First-principles data

Ag2CuAlF6 (silver copper aluminum fluoride) (space group C2/m, monoclinic) by r2SCAN shifted to the HSE06 gap → refractive index extrapolated to infinite wavelength 1.76, optical dielectric constant 3.11, optical constant n at 589 nm 1.84, static electronic birefringence 0.244, double refraction for 589 nm light 0.344, Abbe number (ν_d) 12
Tl2VF4 (thallium vanadium fluoride) (space group I4/mmm, tetragonal) by r2SCAN+U shifted to the HSE06 gap → refractive index extrapolated to infinite wavelength 1.89, optical dielectric constant 3.57, optical constant n at 589 nm 1.96, static electronic birefringence 0.022, double refraction for 589 nm light 0.029, direct-transition absorption onset at α = 1 × 10⁴ cm⁻¹ 2.11 eV
C13H9F2NO (space group P-1) by r2SCAN+rVV10 shifted to the HSE06 gap → refractive index extrapolated to infinite wavelength 1.83, optical dielectric constant 3.34, optical constant n at 589 nm 1.89, static electronic birefringence 0.447, double refraction for 589 nm light 0.521, Abbe number (ν_d) 18
Cd3ZnTe4 (cadmium zinc telluride) (space group I-42m, tetragonal) by r2SCAN shifted to the HSE06 gap + SOC → refractive index extrapolated to infinite wavelength 2.71, optical dielectric constant 7.32, optical constant n at 589 nm 3.03, static electronic birefringence 0.005, double refraction for 589 nm light 0.016, direct-transition absorption onset at α = 1 × 10⁴ cm⁻¹ 1.63 eV
SrAgBiF6 (strontium silver bismuth fluoride) (space group P42nm, tetragonal) by r2SCAN shifted to the HSE06 gap + SOC → refractive index extrapolated to infinite wavelength 1.59, optical dielectric constant 2.53, optical constant n at 589 nm 1.62, static electronic birefringence 0.038, double refraction for 589 nm light 0.040, Abbe number (ν_d) 35
KAgHgBr6 (potassium silver mercury bromide) (space group P1, triclinic) by r2SCAN+rVV10 shifted to the HSE06 gap → refractive index extrapolated to infinite wavelength 2.20, optical dielectric constant 4.84, optical constant n at 589 nm 2.47, static electronic birefringence 0.814, double refraction for 589 nm light 1.293, direct-transition absorption onset at α = 1 × 10⁴ cm⁻¹ 2.65 eV
Bi2TaO5F (space group Pca21, orthorhombic) by r2SCAN shifted to the HSE06 gap + SOC → refractive index extrapolated to infinite wavelength 2.27, optical dielectric constant 5.14, optical constant n at 589 nm 2.34, static electronic birefringence 0.115, double refraction for 589 nm light 0.128, Abbe number (ν_d) 23
MnV2Br6 (manganese vanadium bromide) (space group C2/m, monoclinic) by r2SCAN+U+rVV10 shifted to the HSE06 gap → refractive index extrapolated to infinite wavelength 1.97, optical dielectric constant 3.90, optical constant n at 589 nm 2.02, static electronic birefringence 0.064, double refraction for 589 nm light 0.074, Abbe number (ν_d) 28
Li5Mn3Fe2O10 (lithium manganese iron oxide) (space group P-1, triclinic) by r2SCAN+U shifted to the HSE06 gap → refractive index extrapolated to infinite wavelength 2.17, optical dielectric constant 4.71, optical constant n at 589 nm 2.31, static electronic birefringence 0.084, double refraction for 589 nm light 0.216, Abbe number (ν_d) 8.1
perovskite mercury titanate (space group R-3c, rhombohedral) by r2SCAN shifted to the HSE06 gap → refractive index extrapolated to infinite wavelength 2.56, optical dielectric constant 6.57, optical constant n at 589 nm 2.73, static electronic birefringence 0.102, double refraction for 589 nm light 0.116, Abbe number (ν_d) 12
ZnCoAl4O8 (space group F-43m) by r2SCAN+U shifted to the HSE06 gap → refractive index extrapolated to infinite wavelength 1.77, optical dielectric constant 3.13, optical constant n at 589 nm 1.79, Abbe number (ν_d) 58, direct-transition absorption onset at α = 1 × 10⁴ cm⁻¹ 5.14 eV, calculated E_onset − E_g 0.17 eV
LaCoO3 (space group C2/c) by r2SCAN+U shifted to the HSE06 gap → refractive index extrapolated to infinite wavelength 2.28, optical dielectric constant 5.21, optical constant n at 589 nm 2.36, static electronic birefringence 0.117, double refraction for 589 nm light 0.132, Abbe number (ν_d) 22
C2HCl5 (space group P21/c) by r2SCAN+rVV10 shifted to the HSE06 gap → refractive index extrapolated to infinite wavelength 1.72, optical dielectric constant 2.97, optical constant n at 589 nm 1.75, static electronic birefringence 0.147, double refraction for 589 nm light 0.157, Abbe number (ν_d) 49
Rb3BS3 (space group P21/c, monoclinic) by r2SCAN+rVV10 shifted to the HSE06 gap → refractive index extrapolated to infinite wavelength 1.85, optical dielectric constant 3.43, optical constant n at 589 nm 1.91, static electronic birefringence 0.086, double refraction for 589 nm light 0.103, Abbe number (ν_d) 21
RbKCdBr4 (rubidium potassium cadmium bromide) (space group P21/m, monoclinic) by r2SCAN+rVV10 shifted to the HSE06 gap → refractive index extrapolated to infinite wavelength 1.72, optical dielectric constant 2.95, optical constant n at 589 nm 1.75, static electronic birefringence 0.019, double refraction for 589 nm light 0.019, Abbe number (ν_d) 30
C36H30Br2MnO2P2 (space group P1, triclinic) by r2SCAN+rVV10 shifted to the HSE06 gap → refractive index extrapolated to infinite wavelength 1.75, optical dielectric constant 3.06, optical constant n at 589 nm 1.79, static electronic birefringence 0.071, double refraction for 589 nm light 0.078, Abbe number (ν_d) 27
Zn2ScO2(PO4) (space group C2/c, monoclinic) by r2SCAN shifted to the HSE06 gap → refractive index extrapolated to infinite wavelength 1.81, optical dielectric constant 3.29, optical constant n at 589 nm 1.84, static electronic birefringence 0.037, double refraction for 589 nm light 0.040, Abbe number (ν_d) 43
thallium(I) trithiocarbonate (Tl2CS3) (space group C2/c, monoclinic) by r2SCAN+rVV10 shifted to the HSE06 gap → refractive index extrapolated to infinite wavelength 2.71, optical dielectric constant 7.33, optical constant n at 589 nm 3.11, static electronic birefringence 0.363, double refraction for 589 nm light 0.582, direct-transition absorption onset at α = 1 × 10⁴ cm⁻¹ 2.42 eV
Tl2GeCl2F4 (space group C2/m, monoclinic) by r2SCAN+rVV10 shifted to the HSE06 gap → refractive index extrapolated to infinite wavelength 1.87, optical dielectric constant 3.49, optical constant n at 589 nm 1.91, static electronic birefringence 0.025, double refraction for 589 nm light 0.025, Abbe number (ν_d) 30
Ba2ZnMoN4 (space group Pmmn) by r2SCAN shifted to the HSE06 gap → refractive index extrapolated to infinite wavelength 2.48, optical dielectric constant 6.13, optical constant n at 589 nm 2.69, static electronic birefringence 0.129, double refraction for 589 nm light 0.351, direct-transition absorption onset at α = 1 × 10⁴ cm⁻¹ 2.16 eV
InCrS2 (space group Cm) by r2SCAN shifted to the HSE06 gap → refractive index extrapolated to infinite wavelength 3.31, optical dielectric constant 10.9, optical constant n at 589 nm 4.52, static electronic birefringence 0.312, double refraction for 589 nm light 1.252, direct-transition absorption onset at α = 1 × 10⁴ cm⁻¹ 1.82 eV
Ra2CmMoO6 (space group I4/mmm, tetragonal) by r2SCAN+U shifted to the HSE06 gap → refractive index extrapolated to infinite wavelength 2.30, optical dielectric constant 5.27, optical constant n at 589 nm 2.48, static electronic birefringence 0.116, double refraction for 589 nm light 0.112, direct-transition absorption onset at α = 1 × 10⁴ cm⁻¹ 1.93 eV
K2CoO2 (potassium cobalt oxide) (space group P21/c, monoclinic) by r2SCAN+U shifted to the HSE06 gap → refractive index extrapolated to infinite wavelength 1.74, optical dielectric constant 3.01, optical constant n at 589 nm 1.78, static electronic birefringence 0.110, double refraction for 589 nm light 0.125, Abbe number (ν_d) 21
MgIn2N2 (magnesium indium nitride) (space group R-3m, rhombohedral) by r2SCAN shifted to the HSE06 gap → refractive index extrapolated to infinite wavelength 2.89, optical dielectric constant 8.38, optical constant n at 589 nm 3.05, static electronic birefringence 0.434, double refraction for 589 nm light 0.298, direct-transition absorption onset at α = 1 × 10⁴ cm⁻¹ 1.16 eV